Y2H4S in R-3m was studied in r2SCAN with spin–orbit coupling, where its spin-splitting energy ΔE (VB) equals 0.00 meV, its spin-splitting coefficient α<sub>VB</sub> equals 0.00 eV Å, its spin splitting Δ<sub>CB</sub> equals 0.00 meV and its CB spin-splitting coefficient α equals 0.00 eV Å.
Within r2SCAN with spin–orbit coupling, C<sub>19</sub>H<sub>16</sub>N<sub>2</sub>O<sub>2</sub>S in P-1 is found to have a spin-splitting energy ΔE (VB) of 0.00 meV, a spin-splitting coefficient α<sub>VB</sub> of 0.00 eV Å, a spin splitting Δ<sub>CB</sub> of 0.00 meV and a CB spin-splitting coefficient α of 0.00 eV Å.
Ge1 Na2 Se4 Th1 in P2/m was studied in r2SCAN with spin–orbit coupling, where its spin-splitting energy ΔE (VB) equals 0.00 meV, its spin-splitting coefficient α<sub>VB</sub> equals 0.00 eV Å, its spin splitting Δ<sub>CB</sub> equals 0.00 meV and its CB spin-splitting coefficient α equals 0.00 eV Å.
Within r2SCAN with spin–orbit coupling, In1 Se2 Y1 in R3m is found to have a spin-splitting energy ΔE (VB) of 0.00 meV, a spin splitting Δ<sub>CB</sub> of 0.00 meV and a CB spin-splitting coefficient α of 0.12 eV Å.
Within r2SCAN with spin–orbit coupling, C2H5N3S2 in P21 is found to have a spin-splitting energy ΔE (VB) of 0.00 meV and a spin splitting Δ<sub>CB</sub> of 1 meV.
C24H26N4O14Zn in P-1 was studied in r2SCAN with spin–orbit coupling, where its spin-splitting energy ΔE (VB) equals 0.00 meV, its spin-splitting coefficient α<sub>VB</sub> equals 0.00 eV Å, its spin splitting Δ<sub>CB</sub> equals 0.00 meV and its CB spin-splitting coefficient α equals 0.00 eV Å.
Within r2SCAN with spin–orbit coupling, F1 I2 In1 in Immm is found to have a spin-splitting energy ΔE (VB) of 0.00 meV, a spin-splitting coefficient α<sub>VB</sub> of 0.00 eV Å, a spin splitting Δ<sub>CB</sub> of 0.00 meV and a CB spin-splitting coefficient α of 0.00 eV Å.
Within r2SCAN with spin–orbit coupling, Ca1 Cl4 Cs1 Cu1 in P2<sub>1</sub>/m is found to have a spin-splitting energy ΔE (VB) of 0.00 meV, a spin-splitting coefficient α<sub>VB</sub> of 0.00 eV Å, a spin splitting Δ<sub>CB</sub> of 0.00 meV and a CB spin-splitting coefficient α of 0.00 eV Å.
Within r2SCAN with spin–orbit coupling, C<sub>8</sub>H<sub>10</sub>N<sub>2</sub>O<sub>7</sub>S in P-1 is found to have a spin-splitting energy ΔE (VB) of 0.00 meV, a spin-splitting coefficient α<sub>VB</sub> of 0.00 eV Å, a spin splitting Δ<sub>CB</sub> of 0.00 meV and a CB spin-splitting coefficient α of 0.00 eV Å.
Within r2SCAN with spin–orbit coupling, C<sub>12</sub>H<sub>13</sub>N<sub>3</sub>O in P-1 is found to have a spin-splitting energy ΔE (VB) of 0.00 meV, a spin-splitting coefficient α<sub>VB</sub> of 0.00 eV Å, a spin splitting Δ<sub>CB</sub> of 0.00 meV and a CB spin-splitting coefficient α of 0.00 eV Å.
Within r2SCAN with spin–orbit coupling, Ca2 Po3 Sr1 in Immm is found to have a spin-splitting energy ΔE (VB) of 0.00 meV, a spin-splitting coefficient α<sub>VB</sub> of 0.00 eV Å, a spin splitting Δ<sub>CB</sub> of 0.00 meV and a CB spin-splitting coefficient α of 0.00 eV Å.
Br2 F4 Pt1 Rb2 in I4/mmm was studied in r2SCAN with spin–orbit coupling, where its spin-splitting energy ΔE (VB) equals 0.00 meV, its spin-splitting coefficient α<sub>VB</sub> equals 0.00 eV Å, its spin splitting Δ<sub>CB</sub> equals 0.00 meV and its CB spin-splitting coefficient α equals 0.00 eV Å.
Within r2SCAN with spin–orbit coupling, F12 K4 Sn1 Zn3 in Im-3m is found to have a spin-splitting energy ΔE (VB) of 0.00 meV, a spin-splitting coefficient α<sub>VB</sub> of 0.00 eV Å, a spin splitting Δ<sub>CB</sub> of 0.00 meV and a CB spin-splitting coefficient α of 0.00 eV Å.
Ag1 As2 Nb1 O8 in P-3m1 was studied in r2SCAN with spin–orbit coupling, where its spin-splitting energy ΔE (VB) equals 0.00 meV, its spin-splitting coefficient α<sub>VB</sub> equals 0.00 eV Å, its spin splitting Δ<sub>CB</sub> equals 0.00 meV and its CB spin-splitting coefficient α equals 0.00 eV Å.
N5 Sr5 Ta1 in Pbcm was studied in r2SCAN with spin–orbit coupling, where its spin-splitting energy ΔE (VB) equals 0.00 meV, its spin-splitting coefficient α<sub>VB</sub> equals 0.00 eV Å, its spin splitting Δ<sub>CB</sub> equals 0.00 meV and its CB spin-splitting coefficient α equals 0.00 eV Å.
Within r2SCAN with spin–orbit coupling, C13H7Cl2FO2 in P21 is found to have a spin-splitting energy ΔE (VB) of 0.00 meV and a spin splitting Δ<sub>CB</sub> of 0.00 meV.
BiInSe3 in Cmc21 was studied in r2SCAN with spin–orbit coupling, where its spin-splitting energy ΔE (VB) equals 98 meV and its spin splitting Δ<sub>CB</sub> equals 150 meV.
Zn3(AsO4)2 in C2/c was studied in r2SCAN with spin–orbit coupling, where its spin-splitting energy ΔE (VB) equals 0.00 meV, its spin-splitting coefficient α<sub>VB</sub> equals 0.00 eV Å, its spin splitting Δ<sub>CB</sub> equals 0.00 meV and its CB spin-splitting coefficient α equals 0.00 eV Å.
Within r2SCAN with spin–orbit coupling, B5 Cd1 K3 O10 in P2<sub>1</sub>/c is found to have a spin-splitting energy ΔE (VB) of 0.00 meV, a spin-splitting coefficient α<sub>VB</sub> of 0.00 eV Å, a spin splitting Δ<sub>CB</sub> of 0.00 meV and a CB spin-splitting coefficient α of 0.00 eV Å.
Within r2SCAN with spin–orbit coupling, Ge2 O7 Sn1 Zr1 in C2 is found to have a spin-splitting energy ΔE (VB) of 2 meV and a spin splitting Δ<sub>CB</sub> of 41 meV.
Within r2SCAN with spin–orbit coupling, CsAsP2Se7 in C2 is found to have a spin-splitting energy ΔE (VB) of 61 meV, a spin splitting Δ<sub>CB</sub> of 8 meV and a CB spin-splitting coefficient α of 0.26 eV Å.
Within r2SCAN with spin–orbit coupling, Ba1 O12 P2 W2 in P2<sub>1</sub>/c is found to have a spin-splitting energy ΔE (VB) of 0.00 meV, a spin-splitting coefficient α<sub>VB</sub> of 0.00 eV Å, a spin splitting Δ<sub>CB</sub> of 0.00 meV and a CB spin-splitting coefficient α of 0.00 eV Å.
Within r2SCAN with spin–orbit coupling, Y2(CO3)3 in I213 is found to have a spin-splitting energy ΔE (VB) of 0.00 meV and a spin splitting Δ<sub>CB</sub> of 7 meV.
Bi2 Ca1 K2 Mg1 in P-4m2 was studied in r2SCAN with spin–orbit coupling, where its spin-splitting energy ΔE (VB) equals 0.00 meV, its spin-splitting coefficient α<sub>VB</sub> equals 0.07 eV Å, its spin splitting Δ<sub>CB</sub> equals 0.00 meV and its CB spin-splitting coefficient α equals 0.21 eV Å.
Within r2SCAN with spin–orbit coupling, K2TlCdCl5 in Immm is found to have a spin-splitting energy ΔE (VB) of 0.00 meV, a spin-splitting coefficient α<sub>VB</sub> of 0.00 eV Å, a spin splitting Δ<sub>CB</sub> of 0.00 meV and a CB spin-splitting coefficient α of 0.00 eV Å.
C<sub>18</sub>H<sub>12</sub>N<sub>2</sub>O<sub>2</sub>Pt in P2<sub>1</sub>/c was studied in r2SCAN with spin–orbit coupling, where its spin-splitting energy ΔE (VB) equals 0.00 meV, its spin-splitting coefficient α<sub>VB</sub> equals 0.00 eV Å, its spin splitting Δ<sub>CB</sub> equals 0.00 meV and its CB spin-splitting coefficient α equals 0.00 eV Å.
Bi2 O2 Sr2 Te3 in C2/m was studied in r2SCAN with spin–orbit coupling, where its spin-splitting energy ΔE (VB) equals 0.00 meV, its spin-splitting coefficient α<sub>VB</sub> equals 0.00 eV Å, its spin splitting Δ<sub>CB</sub> equals 0.00 meV and its CB spin-splitting coefficient α equals 0.00 eV Å.
Within r2SCAN with spin–orbit coupling, Ag1 Hf1 Li1 Se3 in P2<sub>1</sub>/m is found to have a spin-splitting energy ΔE (VB) of 0.00 meV, a spin-splitting coefficient α<sub>VB</sub> of 0.00 eV Å, a spin splitting Δ<sub>CB</sub> of 0.00 meV and a CB spin-splitting coefficient α of 0.00 eV Å.
Within r2SCAN with spin–orbit coupling, Ca2 Sb2 Sr1 in P-3m1 is found to have a spin-splitting energy ΔE (VB) of 0.00 meV, a spin-splitting coefficient α<sub>VB</sub> of 0.00 eV Å, a spin splitting Δ<sub>CB</sub> of 0.00 meV and a CB spin-splitting coefficient α of 0.00 eV Å.
La3AsS6 in Cmc21 was studied in r2SCAN with spin–orbit coupling, where its spin-splitting energy ΔE (VB) equals 1 meV and its spin splitting Δ<sub>CB</sub> equals 21 meV.
Within r2SCAN with spin–orbit coupling, Mg(BH4)2 in F222 is found to have a spin-splitting energy ΔE (VB) of 0.00 meV and a spin splitting Δ<sub>CB</sub> of 0.00 meV.
Cl6 K2 Pb1 Sn1 in R3 was studied in r2SCAN with spin–orbit coupling, where its spin-splitting energy ΔE (VB) equals 21 meV, its spin-splitting coefficient α<sub>VB</sub> equals 0.31 eV Å, its spin splitting Δ<sub>CB</sub> equals 250 meV and its CB spin-splitting coefficient α equals 1.2 eV Å.